Relaxed structures from a DFT study of these cases:
- an Al vacancy with added 2 H near the interface of amorphous Al2O3 on amorphous InGaZnO4
- an Al vacancy near the interface of amorphous Al2O3 on amorphous InGaZnO4

They can include metastable forms and reference structures, such as a clean host or a free molecule. Learned potentials proposed many of the starting structures, and made any amorphous part.

A periodic cell (Al51Ga20H2In20O158Zn20, charge -1), relaxed in r2SCAN:
271
Lattice="11 0 0 0 11 0 0 0 25.6374" pbc="T T T"
O 7.571 9.494 0.236
O 0.259 9.909 0.228
Ga 8.265 3.747 0.304
In 2.553 3.944 0.508
Zn 6.854 0.248 0.619
O 5.693 7.186 0.645
Zn 3.591 0.519 0.692
Ga 5.675 5.3 1.091
O 8.952 5.327 1.059
In 3.562 7.521 1.089
O 1.368 7.707 1.116
In 9.402 9.089 1.096
O 5.853 3.231 1.174
In 10.936 6.128 1.163
O 3.818 5.396 1.312
O 3.063 2.197 1.62
O 9.038 2.651 1.586
Zn 10.943 2.859 1.644
O 3.337 9.755 1.557
O 0.391 0.944 1.728
Zn 1.468 9.641 1.825
O 5.6 0.317 2.144
O 0.895 4.434 2.178
O 9.673 7.504 2.529
Ga 5.789 2.081 2.558
O 8.839 10.505 2.609
O 6.39 5.561 2.867
Zn 8.435 5.787 2.923
Ga 10.418 0.285 3.134
O 4.359 7.713 3.092
Ga 2.869 1.994 3.419
In 4.367 9.896 3.421
Zn 8.818 2.825 3.504
O 0.45 9.697 3.502
O 1.12 6.684 3.675
O 7.14 1.95 3.807
O 4.609 2.664 3.885
Zn 5.009 4.691 4.014
Ga 1.325 4.828 3.966
Ga 10.795 7.931 3.95
O 2.938 0.31 4.091
O 9.278 4.53 4.213
Zn 2.939 7.092 4.289
In 6.098 7.372 4.294
O 10.057 1.497 4.434
O 1.655 2.949 4.362
O 6.167 9.458 4.365
In 7.623 10.937 4.409
O 3.199 5.151 4.548
O 7.977 6.934 5.012
Zn 1.669 10.134 5.021
O 3.049 8.808 5.14
Ga 5.715 2.366 5.515
O 6.191 4.168 5.52
Zn 0.077 2.745 5.636
O 10.727 8.059 5.741
O 0.783 4.803 5.847
O 8.938 10.156 5.827
In 8.264 5.005 5.938
O 6.683 0.934 6.087
O 5.103 6.773 6.082
In 2.741 3.94 6.309
O 4.116 2.245 6.545
Zn 0.326 6.453 6.701
In 8.766 8.213 6.67
O 0.999 10.656 6.773
In 3.978 8.265 6.941
Zn 2.769 0.829 7.102
O 9.71 2.501 7.125
In 9.944 0.369 7.177
O 1.458 2.444 7.163
Zn 5.616 5.334 7.38
O 9.446 6.237 7.355
O 4.197 10.35 7.367
O 1.834 7.537 7.585
O 6.996 8.755 7.717
O 7.433 4.442 7.773
In 6.381 10.806 7.784
O 3.93 4.458 7.942
Ga 0.934 9.139 7.86
O 10.188 8.951 8.439
In 8.014 2.567 8.54
Ga 4.327 2.699 8.524
O 8.349 0.371 8.562
O 6.008 1.926 8.661
In 0.211 3.062 8.758
Zn 8.518 5.554 9.006
O 4.212 8.254 9.04
O 3.288 1.141 9.094
O 10.86 1 9.301
O 5.895 6.012 9.28
Ga 3.896 10.143 9.304
O 1.978 9.682 9.369
O 9.429 3.863 9.625
Zn 2.293 7.522 9.57
In 6.335 8.081 9.584
O 5.693 10.401 9.833
Zn 1.589 0.49 9.957
O 1.591 3.945 10.001
O 8.337 7.119 10.135
Ga 9.971 7.989 10.059
O 4.425 3.406 10.364
Ga 4.677 5.255 10.403
O 0.468 6.997 10.386
In 9.315 0.284 10.557
Zn 5.942 1.367 10.557
O 7.897 1.821 10.729
O 3.181 6.384 10.815
Ga 2.777 3.024 11.166
O 9.763 9.406 11.295
O 1.99 1.431 11.546
In 1.192 5.405 11.599
In 9.052 3.229 11.692
O 6.097 8.251 11.708
O 3.636 9.367 11.806
Ga 4.334 7.478 12.01
O 5.322 5.806 12.107
Zn 7.288 6.6 12.069
O 5.133 1.12 12.208
O 10.861 3.794 12.312
O 7.968 4.803 12.438
Zn 5.434 10.13 12.394
O 10.078 0.956 12.548
O 2.694 4.187 12.571
Ga 0.875 1.278 12.962
H 9.555 6.638 12.979
O 8.953 7.385 13.133
Ga 10.01 8.986 13.084
Ga 2.496 9.209 13.277
O 0.734 8.393 13.428
Zn 4.284 4.717 13.47
O 3.311 7.432 13.52
O 0.49 5.768 13.633
Ga 5.998 1.709 13.706
O 7.894 2.299 13.779
O 1.618 10.829 13.82
O 5.757 3.578 13.925
Al 7.483 4.087 13.978
O 6.444 10.678 13.991
Al 0.061 4.11 14.1
O 0.815 2.496 14.29
O 9.546 9.889 14.609
In 9.229 0.978 14.715
Al 0.742 7.12 14.664
O 9.385 4.237 14.889
O 7.239 5.546 15.013
O 3.163 9.311 15.127
H 7.867 8.709 15.238
O 4.051 5.639 15.29
Al 3.71 7.555 15.328
O 5.331 1.47 15.514
O 5.56 7.57 15.472
Ga 8.929 6.039 15.594
Al 1.951 10.499 15.554
O 10.255 7.317 15.67
Al 6.197 10.944 15.7
O 3.017 3.38 15.827
O 2.011 6.836 15.782
Al 5.703 5.81 15.925
Al 1.336 2.549 16.031
O 0.69 4.319 15.982
Al 2.456 5.068 16.07
O 8.052 8.476 16.166
Al 9.863 9.019 16.227
O 7.856 0.316 16.269
O 2.148 1.022 16.316
O 10.397 1.942 16.339
O 0.531 9.7 16.326
Al 4.572 2.797 16.41
Al 9.658 3.542 16.714
O 5.644 4.173 16.817
O 5.509 9.789 16.819
Al 6.418 8.188 16.927
O 7.961 2.879 17.242
O 8.886 5.156 17.241
O 3.882 7.712 17.384
O 6.611 6.378 17.479
Al 7.185 4.448 17.639
Al 7.848 1.215 17.777
O 2.732 10.252 17.775
O 2.476 5.23 17.855
Al 4.166 9.356 17.853
O 4.224 2.014 17.96
Al 1.023 9.644 18.034
Al 2.609 1.116 18.133
O 1.45 2.596 18.055
Al 2.655 6.906 18.343
O 10.061 9.127 18.335
O 10.26 3.52 18.499
O 6.44 0.591 18.644
Al 1.117 4.331 18.636
O 1.291 8.002 18.553
Al 10.848 1.828 18.736
O 6.764 8.548 18.687
O 0.772 0.208 18.844
O 9.277 0.885 18.765
O 0.073 5.765 18.856
Al 9.404 5.077 19.215
Al 7.183 6.84 19.167
Al 10.651 7.455 19.237
O 7.458 4.761 19.374
O 8.919 6.879 19.379
Al 5.074 1.568 19.472
O 4.545 9.379 19.64
Al 9.459 10.326 19.583
Al 6.362 10.011 19.762
O 3.268 0.94 19.911
O 3.385 6.777 19.96
O 1.835 4.261 20.343
O 5.956 2.842 20.45
O 5.91 6.425 20.354
O 0.418 1.923 20.486
O 7.982 10.202 20.474
Al 0.963 0.192 20.714
Al 4.806 7.796 20.741
Al 6.135 4.659 20.788
O 2.061 9.759 20.833
O 5.533 0.394 20.868
O 9.764 4.721 20.936
Al 3.735 10.513 20.927
O 0.101 7.493 20.963
O 10.432 10.334 21.029
Al 2.913 5.495 21.061
O 6.183 8.809 21.447
Al 1.281 3.02 21.492
O 4.338 4.595 21.629
Al 6.572 1.696 21.805
Al 0.028 5.807 21.805
Al 1.653 8.178 21.762
O 3.592 8.243 22.022
Al 7.58 9.639 22.103
O 8.248 2.359 22.231
O 1.788 6.29 22.166
O 7.173 4.882 22.298
Al 8.855 4.213 22.385
O 0.983 0.448 22.525
O 2.666 2.465 22.514
O 0.412 3.99 22.645
O 3.839 10.936 22.736
Al 10.582 10.232 22.846
Al 4.115 3.397 22.919
O 6.968 0.12 22.977
O 9.036 9.086 22.966
O 5.597 2.453 23.105
O 9.756 5.966 23.073
Al 2.448 0.852 23.313
O 0.737 8.849 23.261
O 5.006 6.437 23.6
Al 4.129 7.906 23.645
Al 6.563 5.771 23.715
Al 5.328 10.824 23.698
Al 9.255 7.481 23.766
Al 8.687 1.729 23.853
O 9.977 0.529 24.157
O 9.29 3.551 24.19
O 7.56 7.18 24.195
O 5.35 9.13 24.248
Al 0.077 3.926 24.339
O 4.038 3.502 24.684
O 2.806 8.044 24.76
O 2.145 0.53 24.975
Al 5.695 2.67 25.002
Al 1.022 8.389 25.007
O 5.161 0.839 25.143
O 6.67 4.608 25.086
O 7.476 1.954 25.151
O 0.978 5.139 25.215
O 10.239 7.673 25.229
Al 6.55 8.237 25.21
O 0.55 2.561 25.338
Al 0.434 0.733 25.501

A periodic cell (Al51Ga20H2In20O158Zn20, charge +1), relaxed in HSE06:
271
Lattice="11 0 0 0 11 0 0 0 25.6374" pbc="T T T"
O 7.581 9.473 0.232
Ga 8.306 3.778 0.327
O 0.263 9.936 0.272
In 2.588 3.979 0.501
O 5.71 7.2 0.629
Zn 6.918 0.225 0.691
Zn 3.522 0.564 0.69
In 3.596 7.539 1.048
In 9.414 9.087 1.045
Ga 5.697 5.325 1.081
O 9.005 5.35 1.078
In 10.973 6.157 1.121
O 1.411 7.732 1.116
O 5.866 3.241 1.189
O 3.847 5.419 1.303
O 3.077 2.232 1.648
O 9.094 2.705 1.619
Zn 0 2.935 1.603
O 3.349 9.834 1.606
O 0.405 1.009 1.733
Zn 1.475 9.644 1.841
O 0.944 4.512 2.176
O 5.838 0.305 2.367
O 9.683 7.557 2.518
O 8.813 10.595 2.471
Ga 5.827 2.129 2.581
O 6.404 5.589 2.86
Zn 8.473 5.831 2.928
Ga 10.381 0.316 3.071
O 4.316 7.726 3.063
Ga 2.869 2.041 3.444
Zn 8.874 2.882 3.522
O 0.423 9.753 3.497
In 4.283 9.898 3.486
O 1.091 6.739 3.729
O 7.177 2.096 3.838
O 4.623 2.696 3.891
Zn 5.018 4.703 3.976
Ga 1.378 4.897 3.966
Ga 10.768 7.998 3.951
In 7.391 10.925 4.124
O 2.935 0.382 4.178
O 1.66 3.036 4.349
O 9.346 4.573 4.253
Zn 2.912 7.14 4.26
In 6.04 7.355 4.271
O 6.038 9.407 4.434
O 10.136 1.477 4.478
O 3.24 5.204 4.579
O 7.925 6.934 4.982
Zn 1.623 10.189 5.04
O 2.997 8.851 5.132
Ga 5.764 2.436 5.488
O 6.2 4.25 5.534
O 8.772 10.08 5.47
Zn 0.179 2.972 5.66
O 10.664 8.151 5.749
O 6.616 0.902 5.944
O 0.899 4.926 5.907
In 8.282 5.045 5.93
O 5.092 6.86 6.114
In 9.807 0.542 6.444
In 2.838 4.08 6.388
In 8.681 8.253 6.547
O 4.201 2.374 6.589
Zn 0.316 6.569 6.708
O 0.839 10.749 6.738
In 3.906 8.311 6.93
O 9.817 2.598 7.05
Zn 2.825 0.949 7.07
O 1.572 2.542 7.169
Zn 5.689 5.404 7.341
O 9.419 6.336 7.331
O 4.208 10.403 7.301
O 1.774 7.714 7.604
In 6.407 10.842 7.667
O 7.503 4.44 7.769
O 7.111 8.849 7.807
Ga 0.839 9.312 7.92
O 8.492 0.435 8.112
O 4.042 4.529 8.052
In 8.145 2.569 8.467
Ga 4.467 2.717 8.539
O 6.14 1.902 8.644
O 10.177 9.056 8.701
In 0.308 3.016 8.767
Zn 8.623 5.561 8.974
O 4.254 8.331 9.033
O 3.387 1.177 9.092
O 5.988 6.124 9.234
Ga 3.934 10.223 9.195
O 2.018 9.781 9.342
O 0.001 1.16 9.641
O 9.515 3.833 9.616
Zn 2.276 7.62 9.566
In 6.373 8.146 9.623
O 5.74 10.406 9.812
In 9.425 10.897 9.916
O 1.729 3.854 10.026
Zn 1.729 0.546 10.096
Ga 4.707 5.288 10.235
O 8.385 7.059 10.248
O 0.521 6.88 10.343
Ga 10.046 7.927 10.273
O 4.585 3.428 10.362
O 8.144 1.503 10.54
Zn 6.186 1.29 10.553
O 3.239 6.41 10.732
Ga 2.975 2.999 11.202
O 9.868 9.45 11.338
In 1.275 5.289 11.518
In 9.256 2.866 11.585
O 2.311 1.375 11.713
O 3.481 9.348 11.791
O 5.462 5.882 11.936
Zn 7.493 6.118 11.872
Ga 4.313 7.501 11.895
O 5.984 8.455 11.893
O 5.226 1.226 12.204
O 0.095 3.297 12.282
Zn 5.12 10.315 12.286
O 8.197 4.434 12.428
O 2.868 4.239 12.544
O 10.21 0.799 12.748
Ga 0.946 1.466 12.909
Ga 10.584 9.888 13.03
O 8.132 7.429 13.24
O 0.741 8.316 13.186
Ga 2.444 9.095 13.291
Zn 4.381 4.975 13.44
O 0.383 5.528 13.39
O 3.513 7.386 13.52
Ga 5.817 2.027 13.709
O 7.671 2.026 13.714
Ga 6.655 8.359 13.741
O 1.348 10.687 13.813
Al 7.774 3.837 14.031
Al 0.1 3.902 14.045
O 5.896 3.858 14.006
H 8.784 7.221 13.965
O 6.161 10.089 14.072
Al 0.492 6.962 14.343
O 1.051 2.436 14.391
O 9.459 9.993 14.486
O 9.46 3.44 14.706
In 9.204 1.075 14.813
O 10.015 7.327 15.099
O 3.019 9.221 15.112
Al 3.455 7.449 15.348
O 6.082 7.465 15.295
O 5.196 1.41 15.38
O 7.585 5.065 15.43
O 4.114 5.716 15.41
O 1.821 6.669 15.467
Al 1.806 10.401 15.618
Al 6.086 10.869 15.661
Al 9.857 8.88 15.772
O 2.997 3.401 15.919
O 0.556 4.253 15.916
Al 5.805 5.676 15.972
Al 1.367 2.483 16.132
Al 2.306 5.032 16.061
O 7.7 0.348 16.185
O 2.166 0.923 16.343
O 0.386 9.591 16.394
Al 4.494 2.699 16.491
Al 9.76 3.553 16.539
O 10.51 1.859 16.553
O 8.52 5.056 16.55
O 8.402 8.682 16.787
O 5.524 9.621 16.79
O 5.614 4.038 16.89
Al 6.659 8.158 16.96
O 8.046 2.742 17.249
O 3.749 7.629 17.237
O 6.514 6.376 17.479
Al 7.201 4.211 17.618
H 8.745 8.727 17.704
Al 7.812 1.095 17.778
O 2.241 5.264 17.824
Al 4.146 9.241 17.823
O 2.656 10.075 17.772
O 4.191 1.83 17.985
O 1.464 2.591 18.059
Al 0.883 9.524 18.133
Al 2.54 0.954 18.193
O 10.245 3.729 18.347
Al 2.652 6.852 18.397
Al 10.806 1.803 18.542
O 1.219 7.832 18.577
O 6.411 0.481 18.661
O 0.796 0.208 18.802
O 9.256 0.838 18.762
Al 1.159 4.249 18.829
O 6.816 8.446 18.777
O 10.149 9.091 18.8
Al 7.205 6.686 19.131
O 8.996 6.666 19.172
O 7.514 4.673 19.292
Al 10.642 7.415 19.443
Al 5.031 1.436 19.531
Al 9.42 4.927 19.456
O 0.208 5.616 19.63
O 4.546 9.27 19.604
Al 6.356 9.921 19.823
Al 9.443 10.389 19.753
O 3.509 6.668 19.921
O 3.217 0.791 19.966
O 0.413 2.001 20.367
O 2.117 4.068 20.359
O 5.993 6.32 20.38
O 5.937 2.759 20.482
O 7.944 10.237 20.563
Al 0.971 0.258 20.688
Al 4.882 7.715 20.733
O 1.945 9.706 20.826
O 5.502 0.297 20.905
Al 6.103 4.572 20.862
Al 3.679 10.315 20.999
O 9.598 4.52 21.1
Al 2.97 5.443 21.078
O 10.908 7.581 21.174
O 10.403 10.532 21.15
O 6.221 8.738 21.449
Al 1.359 2.923 21.505
O 4.399 4.587 21.717
Al 0.013 5.726 21.715
Al 6.56 1.597 21.847
Al 1.54 8.19 21.8
O 3.633 8.329 21.948
O 1.792 6.336 22.034
Al 7.575 9.605 22.17
O 8.194 2.301 22.32
O 7.108 4.818 22.376
O 1.018 0.586 22.489
Al 8.745 4.122 22.53
O 2.741 2.445 22.559
O 0.542 4.013 22.594
O 3.83 10.88 22.793
Al 10.601 10.306 22.894
O 6.956 0.079 23.031
Al 4.164 3.362 22.968
O 9.061 9.097 23.005
O 9.808 5.903 23.109
O 5.584 2.333 23.166
Al 2.477 0.852 23.326
O 0.782 8.961 23.308
O 5.013 6.512 23.577
Al 4.14 7.985 23.601
Al 6.543 5.797 23.742
Al 9.308 7.456 23.732
Al 5.322 10.856 23.76
Al 8.685 1.696 23.914
O 10.009 0.544 24.204
O 9.325 3.518 24.218
O 7.591 7.184 24.167
Al 0.126 3.971 24.278
O 5.368 9.151 24.254
O 4.097 3.506 24.723
O 2.831 8.086 24.745
O 2.127 0.527 24.974
Al 1.049 8.444 25.023
Al 5.715 2.629 25.059
O 6.71 4.647 25.126
O 7.497 1.952 25.214
O 1.026 5.152 25.203
O 10.289 7.684 25.208
Al 6.569 8.234 25.18
O 5.182 0.811 25.264
O 0.587 2.604 25.314
Al 0.439 0.775 25.519

A periodic cell (Al51Ga20H2In20O158Zn20, charge -1), relaxed in HSE06:
271
Lattice="11 0 0 0 11 0 0 0 25.6374" pbc="T T T"
O 7.589 9.462 0.231
Ga 8.31 3.754 0.307
O 0.261 9.92 0.267
In 2.594 3.967 0.484
Zn 6.889 0.211 0.652
Zn 3.549 0.548 0.686
O 5.734 7.197 0.654
Ga 5.706 5.315 1.072
O 9.006 5.326 1.064
In 10.97 6.139 1.109
In 3.607 7.53 1.056
O 1.406 7.715 1.109
In 9.417 9.079 1.059
O 5.864 3.226 1.182
O 3.853 5.41 1.289
O 3.07 2.223 1.625
O 9.081 2.687 1.619
Zn 10.988 2.906 1.6
O 3.359 9.799 1.578
O 0.39 0.983 1.739
Zn 1.486 9.637 1.831
O 0.935 4.484 2.158
O 5.789 0.288 2.299
O 9.687 7.523 2.505
O 8.838 10.544 2.541
Ga 5.839 2.095 2.568
O 6.415 5.566 2.856
Zn 8.471 5.791 2.918
Ga 10.405 0.297 3.117
O 4.357 7.711 3.06
Ga 2.876 2.021 3.423
Zn 8.873 2.833 3.533
O 0.44 9.72 3.486
In 4.322 9.888 3.451
O 1.126 6.719 3.679
O 7.183 2.021 3.826
O 4.631 2.664 3.875
Ga 1.379 4.875 3.939
Ga 10.79 7.956 3.927
Zn 5.034 4.679 3.974
O 2.93 0.344 4.106
O 9.319 4.538 4.244
Zn 2.947 7.107 4.249
In 7.469 10.91 4.22
O 1.663 3.005 4.335
In 6.075 7.351 4.289
O 6.084 9.411 4.4
O 10.129 1.449 4.524
O 3.24 5.167 4.538
O 7.945 6.929 5.016
Zn 1.646 10.155 5.021
O 3.024 8.83 5.092
Ga 5.724 2.397 5.506
O 6.191 4.201 5.526
Zn 0.132 2.939 5.636
O 8.814 10.114 5.625
O 10.682 8.1 5.71
O 0.869 4.903 5.846
In 8.279 5.028 5.938
O 6.622 0.898 5.986
O 5.063 6.822 6.079
In 2.797 4.026 6.332
O 4.14 2.317 6.551
In 8.758 8.242 6.641
In 9.853 0.53 6.672
Zn 0.333 6.54 6.704
O 0.897 10.717 6.726
In 3.906 8.3 6.908
Zn 2.745 0.914 7.082
O 9.747 2.621 7.06
O 1.502 2.549 7.156
Zn 5.638 5.371 7.338
O 9.448 6.267 7.332
O 4.167 10.389 7.281
O 1.791 7.682 7.577
In 6.421 10.818 7.7
O 7.465 4.442 7.763
O 7.058 8.794 7.753
Ga 0.849 9.276 7.92
O 3.973 4.487 7.989
O 8.464 0.431 8.299
In 8.083 2.577 8.505
Ga 4.395 2.705 8.52
O 10.152 8.915 8.524
O 6.078 1.94 8.637
In 0.243 3.046 8.767
Zn 8.572 5.551 8.975
O 4.21 8.312 8.993
O 3.328 1.173 9.061
O 5.911 6.075 9.215
Ga 3.9 10.204 9.181
O 0.008 1.05 9.297
O 1.985 9.758 9.364
O 9.458 3.852 9.648
Zn 2.274 7.59 9.554
In 6.329 8.113 9.572
O 5.701 10.435 9.726
Zn 1.676 0.556 10.07
O 1.592 3.926 10.059
In 9.433 0.119 10.242
O 8.339 7.026 10.216
Ga 9.98 7.919 10.154
Ga 4.678 5.285 10.29
O 0.488 6.911 10.336
O 4.487 3.429 10.356
Zn 6.09 1.274 10.524
O 8.039 1.68 10.621
O 3.201 6.404 10.754
Ga 2.862 3.079 11.176
O 9.748 9.351 11.287
In 1.209 5.388 11.589
O 2.248 1.444 11.66
In 9.03 3.13 11.681
O 6.009 8.347 11.651
O 3.529 9.356 11.811
Ga 4.331 7.495 11.921
O 5.379 5.829 11.986
Zn 7.338 6.366 11.96
O 10.363 0.631 12.208
O 5.323 1.028 12.231
Zn 5.308 10.113 12.341
O 10.927 3.333 12.357
O 2.731 4.241 12.581
O 8.103 4.688 12.592
Ga 0.87 1.493 12.842
Ga 10.586 9.877 12.948
O 0.7 8.33 13.23
Ga 2.445 9.101 13.275
O 8.088 7.519 13.402
Zn 4.323 4.868 13.457
O 0.314 5.582 13.482
O 3.434 7.388 13.499
Ga 5.914 1.899 13.684
O 7.8 2.125 13.712
O 1.342 10.721 13.747
O 5.784 3.689 13.872
H 8.778 7.165 14.007
Al 10.971 3.945 14.114
Al 7.617 4.009 14.173
O 6.23 10.118 14.191
O 0.7 2.299 14.434
O 9.531 10.198 14.444
Al 0.49 7.019 14.458
Ga 6.994 8.489 14.459
O 9.364 3.654 14.895
In 9.228 1.244 14.998
O 2.982 9.247 15.107
O 10.043 7.388 15.312
Al 3.547 7.489 15.327
O 5.269 1.444 15.409
O 4.022 5.661 15.371
O 5.667 7.544 15.423
O 7.227 5.107 15.491
O 1.846 6.719 15.524
Al 1.746 10.434 15.536
O 2.973 3.363 15.836
Al 9.71 9.016 15.79
Al 6.129 10.937 15.792
O 0.601 4.244 15.934
Al 2.337 5.04 16.038
Al 5.662 5.732 16.029
Al 1.351 2.477 16.126
O 7.952 8.74 16.108
O 7.739 0.486 16.299
O 2.142 0.92 16.302
O 0.309 9.697 16.357
Al 4.514 2.76 16.472
O 10.501 1.903 16.645
Al 9.826 3.63 16.707
H 9.247 6.028 16.689
O 5.463 9.734 16.9
O 5.519 4.122 17.015
Al 6.548 8.226 17.054
O 8.094 2.957 17.267
O 9.122 5.252 17.261
O 3.76 7.648 17.275
Al 7.274 4.535 17.382
O 6.568 6.441 17.514
O 2.279 5.252 17.812
O 2.616 10.119 17.794
Al 7.837 1.313 17.859
O 4.199 1.83 17.933
Al 4.077 9.275 17.858
O 1.526 2.58 18.062
Al 0.842 9.579 18.076
Al 2.549 0.984 18.161
Al 2.603 6.868 18.371
O 10.377 3.612 18.527
O 1.212 7.904 18.534
Al 10.85 1.825 18.638
O 6.448 0.598 18.687
O 10.134 9.151 18.721
O 0.785 0.221 18.833
O 9.252 0.932 18.836
Al 1.157 4.264 18.811
O 6.83 8.531 18.793
Al 7.215 6.764 19.198
O 7.469 4.779 19.254
Al 9.41 5.032 19.305
O 8.958 6.819 19.394
Al 10.629 7.506 19.42
Al 5.041 1.516 19.492
O 0.202 5.715 19.484
O 4.535 9.322 19.632
Al 9.433 10.41 19.717
Al 6.357 9.997 19.812
O 3.247 0.869 19.939
O 3.461 6.715 19.908
O 0.463 1.959 20.435
O 2.074 4.111 20.363
O 5.959 6.397 20.404
O 5.951 2.801 20.471
O 7.944 10.272 20.565
Al 0.966 0.232 20.715
Al 4.841 7.765 20.737
Al 6.168 4.619 20.76
O 5.498 0.355 20.896
O 2.015 9.745 20.868
O 9.626 4.597 20.996
Al 3.712 10.441 20.961
Al 2.97 5.471 21.061
O 10.98 7.631 21.142
O 10.399 10.493 21.138
Al 1.366 2.953 21.51
O 6.183 8.8 21.474
Al 10.993 5.775 21.638
O 4.4 4.61 21.687
Al 6.572 1.648 21.822
Al 1.604 8.187 21.805
O 1.767 6.3 22.038
O 3.6 8.228 21.998
Al 7.577 9.627 22.157
O 8.223 2.321 22.282
O 7.144 4.835 22.325
Al 8.808 4.163 22.449
O 1.009 0.529 22.534
O 2.738 2.444 22.562
O 0.48 3.978 22.591
O 3.84 10.888 22.78
Al 4.171 3.385 22.936
Al 10.604 10.28 22.888
O 6.967 0.103 23.025
O 9.052 9.093 23.001
O 5.604 2.376 23.147
O 9.802 5.922 23.054
Al 2.475 0.845 23.333
O 0.783 8.93 23.315
Al 4.152 7.943 23.628
Al 6.573 5.769 23.715
O 5.036 6.48 23.655
Al 9.312 7.455 23.72
Al 5.335 10.839 23.734
Al 8.687 1.707 23.881
O 9.993 0.534 24.203
O 9.318 3.532 24.2
O 7.604 7.163 24.17
Al 0.117 3.945 24.275
O 5.374 9.139 24.259
O 4.094 3.508 24.701
O 2.838 8.066 24.761
O 2.134 0.522 24.987
Al 5.721 2.643 25.034
Al 1.05 8.421 25.022
O 6.712 4.621 25.111
O 5.182 0.815 25.221
O 7.502 1.95 25.193
O 1.024 5.13 25.192
O 10.283 7.668 25.206
Al 6.578 8.211 25.177
O 0.57 2.581 25.315
Al 0.432 0.755 25.512
